Computed values

BiRbSe2 [R-3m], constrained to the RbBiS2 lattice / GGA-PBEsol / ⟨d_NN⟩ 2.972 angstrom / mean distance d_avg of the 3 nearest atoms from the Se site 2.889 angstrom